formula & symmetry & system & theory & result & experiment \\
\hline
monoclinic CuC$_{5}$N$_{3}$H$_{4}$S & P2$_{1}$, #4 & - & r2SCAN+D3(BJ) & lattice constant a 3.700 Å; lattice constant b 10.46 Å; lattice constant c 8.154 Å; density 2.146 g/cm³; mean distance to the nearest neighbour 1.228 Å; β of the conventional cell 98.49 ° & - \\
NiAl3 & R-3m & - & PBEsol & lattice constant a 2.817 Å; lattice constant c 24.82 Å; density 4.080 g/cm³; mean distance to the nearest neighbour 2.536 Å & NiAl3 (Pnma): density 4 g/cm³ \\
tetragonal Ta$_{3}$Nb$_{3}$CN$_{5}$ & P4mm, #99 & - & PBEsol & lattice constant a 3.074 Å; lattice constant c 13.43 Å; density 11.82 g/cm³; mean distance to the nearest neighbour 2.185 Å & - \\
TaNb2C3 & P-3m1 & +3.6% uniaxial strain along [0001] & PBE & lattice constant a 3.140 Å; lattice constant c 8.047 Å; density 9.733 g/cm³; mean distance to the nearest neighbour 2.248 Å; shortest distance from C to its first shell of neighbours 2.245 Å; longest distance from C to its first shell of neighbours 2.270 Å & - \\
tetragonal MgNiH$_{2}$ & P4/mmm, #123 & (001) plane strained biaxially by +3% & PBEsol & lattice constant a 3.350 Å; lattice constant c 3.075 Å; density 4.091 g/cm³; mean distance to the nearest neighbour 1.825 Å; shortest distance from Ni to its first shell of neighbours 1.675 Å; longest distance from Ni to its first shell of neighbours 1.675 Å & - \\
orthorhombic TaWTi$_{2}$Si$_{4}$ & Pmm2, #25 & (100) plane strained biaxially by -2% & PBEsol & lattice constant a 3.090 Å; lattice constant b 7.899 Å; lattice constant c 4.801 Å; density 8.118 g/cm³; mean distance to the nearest neighbour 2.590 Å; shortest distance from Ti to its first shell of neighbours 2.579 Å & - \\
In3PAsSb & Imm2 & +0.75% biaxial strain in the (001) plane & PBE & lattice constant a 4.458 Å; lattice constant b 4.458 Å; lattice constant c 18.51 Å; density 5.167 g/cm³; mean distance to the nearest neighbour 2.682 Å; shortest distance from As to its first shell of neighbours 2.688 Å & - \\
monoclinic MgHg$_{3}$Ge$_{2}$Se$_{8}$ & C2, #5 & (001) plane strained biaxially by +0.8% & PBE & lattice constant a 8.295 Å; lattice constant b 11.63 Å; lattice constant c 8.205 Å; density 5.885 g/cm³; mean distance to the nearest neighbour 2.495 Å; shortest distance from Mg to its first shell of neighbours 2.627 Å & - \\